Simulation summary

| crystal | symmetry | case | lab value | method | ionization energy [eV] |
|---|---|---|---|---|---|
| RbMg(CO3)F (11-20) surface | P-62m, #189 | outermost layer 2 Rb, subsurface 2 O, from the bulk band edges | - | hybrid DFT (HSE06) | 5.36 |
| FeS6F2 (001) surface | P-1, #2 | outermost layer F, subsurface Fe, from the bulk band edges | - | hybrid DFT (HSE06) | 6.38 |
| AlN | Fm-3m | (110) surface, ending in half a plane of AlN over AlN, from the bulk band edges | AlN (P63mc): ionisation energy = 9.5 eV (air-exposed epitaxial film, unchanged after sputter and anneal, synchrotron ARUPS) | DFT (r2SCAN) | 5.19 |
| ordered Mg0.5Zn0.5O (010) surface | Pna21, #33 | outermost layer MgZnO2, subsurface MgZnO2, pattern: 1 of 2 that end so, from the bulk band edges | - | hybrid DFT (HSE06) | 6.92 |
| BaYAgSe2S (130) surface | Cmcm, #63 | outermost layer Ag, subsurface BaS, from the bulk band edges | - | r2SCAN+rVV10 | 4.46 |
| PdO2 (100) surface | Pnnm, #58 | outermost layer O, subsurface Pd, from the bulk band edges | - | hybrid DFT (HSE06) | 8.49 |
| Ge7Si25 (001) surface | P1, #1 | outermost layer Ge3Si, subsurface 4 Si, from the bulk band edges | - | hybrid DFT (HSE06) | 5.10 |
| Zn2O(SO4) | C2/m, #12 | (20-1) surface, outermost layer 2 O, subsurface O, from the bulk band edges | - | DFT (r2SCAN) | 7.81 |
| Zn2Ti3O8 (100) surface | C2/m, #12 | outermost layer Zn, subsurface 4 O, from the bulk band edges | - | hybrid DFT (HSE06) | 7.62 |
| TiNb2O7 (010) surface | Cm, #8 | outermost layer TiNb2O7, subsurface TiNb2O7, from the bulk band edges | - | hybrid DFT (HSE06) | 7.58 |
| InCrF6 (11-20) surface | R-3, #148 | outermost layer F, subsurface F and F, from the bulk band edges | - | hybrid DFT (HSE06) | 10.39 |
| MnTi2O4 (001) surface | I41/a, #88 | outermost layer a half layer of Mn, subsurface 2 O, from the bulk band edges | - | hybrid DFT (HSE06) | 4.56 |